Computed values

Within rVV10, a Bi_S center (site 1 of 4) in Nb2MoVS8 (space group Imm2, No. 44) (sublattice concentration 1/16) is found to have a density of states within about 0.4 eV of the Fermi energy of 0.675 states/eV per atom.
Sr3Ag3Zn7Ga (space group P-1, No. 2) (middle dopant–dopant configuration) was studied in HSE12s, where its density of states within about 0.4 eV of the Fermi energy equals 0.386 states/eV per atom.
Ti3Ag3S8 (space group R-3m, No. 166) was studied in DFT (PBEsol), where its density of states within about 0.4 eV of the Fermi energy equals 0.372 states/eV per atom.
Ca3Mg2AgTl6Al3 (space group F222, No. 22) was studied in DFT-LDA, where its density of states within about 0.4 eV of the Fermi energy equals 0.318 states/eV per atom.
Within DFT (r2SCAN), Ti9Sc2Al25 (space group Immm) (middle pair) is found to have a density of states within about 0.4 eV of the Fermi energy of 0.529 states/eV per atom and a pair binding energy (negative = bound) of -0.335 eV.
Pd4GeSe8 (space group I-4m2, No. 119) was studied in DFT (r2SCAN), where its density of states within about 0.4 eV of the Fermi energy equals 0.528 states/eV per atom.
Within DFT (r2SCAN), a neutral Pd vacancy (10-fold site) in Pd7InBi2Te2 (space group I4/mmm) (24-atom cell) is found to have a density of states within about 0.4 eV of the Fermi energy of 0.417 states/eV per atom.
Within DFT (r2SCAN), a Cu_Au center in Nb3Au (space group P4/mmm, No. 123) (sublattice concentration 1/8) is found to have a density of states within about 0.4 eV of the Fermi energy of 0.871 states/eV per atom.
A Pd_Cu center in La3Cu2Zn7 (space group C2/m, No. 12) (sublattice concentration 1/6) was studied in HISS, where its density of states within about 0.4 eV of the Fermi energy equals 0.482 states/eV per atom.
Within DFT (r2SCAN), a F_O center (next to 2 Ir and 1 Ru) in RuIrO4 (space group Cmmm, No. 65) (sublattice concentration 1/16) is found to have a density of states within about 0.4 eV of the Fermi energy of 0.463 states/eV per atom.
Within DFT-LDA, Co substituting for Ti in TiAl2 (space group I41/amd) (1 in 8) is found to have a density of states within about 0.4 eV of the Fermi energy of 0.519 states/eV per atom, a total spin moment ms of the cell of 0.000 Bohr magnetons and a maximum local spin moment of 0.000 Bohr magnetons.
A Pb_Ti center in 1T-TiSe2 (sublattice concentration 1/9) was studied in hybrid DFT (HSE06), where its density of states within about 0.4 eV of the Fermi energy equals 0.165 states/eV per atom.